crystal; space group; method; theoretical E_gap [eV]; experiment
ordered In₀.₂₅Al₀.₇₅As; P-43m; DD-RSH-CAM with spin-orbit coupling; 2.16; -
V₃CrO₆; P1; r2SCAN+U; 1.12; -
NaCN2H; Pbcm; HSE06; 5.65; -
half-Heusler ZnLiAs; F-43m; HSE06; 1.59; band gap = 1.5 eV (direct)